Calculated properties

Ti24N31 [C2/m, #12] was studied in r²SCAN, where its incompressibility equals 166 GPa. Within r²SCAN, a (001) slab of SrO3 [Aea2, #41] (remark: may be polar) is found to have a specific surface energy of 0.98 J m-2. Within r²SCAN, Ti11VSi6 [P-31m] is found to have an incompressibility of 151 GPa. A phosphorus substitutional on sulfur in ordered Mg0.5Zn0.5S [F-43m, #216] was studied in the study of a defect (r2SCAN, along one configuration coordinate), where its room-temperature spectral width of the acceptor emission equals 0.44 eV and its Huang-Rhys factor of the defect equals 21.7. Within r²SCAN, RuGa2 [Fddd, #70] is found to have an incompressibility of 180 GPa. Within r2SCAN+rVV10, CsLiZn12Al2 [Amm2, #38] is found to have a Wulff area fraction of the main facet family of 46 %, a Wulff shape elongation of 1.02, a particle sphericity from the Wulff construction of 0.84 and an energy of formation for a particle 5 nanometres in size of 0.065 eV/atom. Zn4In8Se15S [R3m, #160] was studied in r²SCAN, where its incompressibility equals 65 GPa. Dy31SbO48 [R3] was studied in r²SCAN, where its volume per atom equals 14.9 Å3/atom. Ba2C3 [Pnnm, #58] was studied in r²SCAN, where its density equals 4.41 g cm⁻³, its formation energy ΔEcp relative to the most competing phases equals -45 meV/atom and its cohesive energy per atom equals 5.53 eV/atom. Within r²SCAN, Ti2MoC2O2 [P63/mmc, #194] is found to have a volume per atom of 11.0 Å3/atom. K2CuGaAs2 [P42/m, #84] was studied in r²SCAN, where its electronic contribution to the dielectric constant from r2SCAN equals 7.00. Ca3Ir3In [Cmcm, #63] was studied in r²SCAN, where its shear modulus μ equals 34 GPa and its elastic modulus equals 90 GPa.